DFT results

Formula; Symmetry; Case; Functional; Remark; ⁶⁹Ga quadrupolar coupling constant C_Q [MHz]; Voronoi spin population of the atom [electrons]
wurtzite gallium(III) nitride; P6₃mc, No. 186; vacant Ga site next to a substitutional Mn impurity at the Ga site, charge 0, spin 5/2, about Cs symmetry, nucleus: Ga with 4 N at 1.95 Å, 3.19 Å from the atom with the most spin, mean of 2 alike; DD-PBE0 on HSE06 geometries; may be spin-contaminated; -2.08; 0.008